the A15 Mo3Ge (221) surface was studied in GGA-PBEsol, where its electron work function equals 4.26 eV.
tetragonal W5Cu2Al13 (I4/m) was studied in r²SCAN, where its crystallographic density Dx equals 8.03 g/cc, its formation energy with respect to competing phases equals -7 meV/atom, its cohesion energy equals 4.92 eV atom⁻¹ and its density of states at the Fermi level equals 0.21 per eV per atom.
Within r²SCAN, hexagonal WSi2N4 (P6_3/mmc) is found to have a λ (r2SCAN, 0.1 holes/atom) of 1.22, an ω_log (r2SCAN, 0.1 holes/atom) of 29.2 meV, a superconducting Tc from an anisotropic r2SCAN calculation at a hole concentration of 0.1 per atom of 30.7 K and a superconducting Tc at 0.1 holes/atom (r2SCAN) of 31.8 K.
Ga3AlSb4 (P-43m) was studied in r2SCAN+rVV10, where its formation enthalpy equals -0.21 eV atom⁻¹.